First-principles data

Compound & Space group & System & Functional & Remark & Result \\
\hline
alpha-Al$_{2}$O$_{3}$ & R-3c & iron interstitial (Fe$_{\mathrm{i}}$), -1 charge state, S = 1/2, symmetry close to C1 & HSE06 & this charge is never the stable one & sum of Al atomic spin populations -0.17 electrons; sum of Fe atomic spin populations 1.21 electrons; sum of O atomic spin populations -0.05 electrons \\
wurtzite AlN & - & nitrogen antisite on the aluminum site (N$_{\mathrm{Al}}$), -3 charge state, S = 1/2, symmetry close to C1 & HSE06 & - & sum of Al atomic spin populations 0.07 electrons; sum of N atomic spin populations 0.93 electrons \\